Calculated properties

Calculations on a freestanding sheet of AgBrCl (Cm) (thickness 1 layer) with r2SCAN+D3(BJ) yield a cleavage energy of 0.29 J/m².